Computed values

Task: estimate the HSE06 ΔSCF on r²SCAN geometries result for a random atom in amorphous InGaZnO4 of low density (5.24 g/cm³) (defect-free) (remark: not checked against measurements; a learned potential made the glass).
Answer: site-averaged In 3d CLS (16 sites, site BE minus mean In BE in the defect-free film) -0.04 eV, E$_{b}$(In 3d, lowest of 16 sites) − E$_{b}$(In 3d, defect-free film mean) -0.54 eV, In 3d core-level binding energy shift relative to the In average in the defect-free film (maximum over 16 sites) 0.50 eV, 1σ scatter in ΔE$_{B}$(In 3d) over 16 sites 0.26 eV, mean In 3d core-level binding-energy shift over the 7 sites bonded to 5 O (relative to the In mean in the defect-free film) -0.07 eV and mean In 3d core-level binding-energy shift over the 7 sites bonded to 6 O (relative to the In mean in the defect-free film) -0.06 eV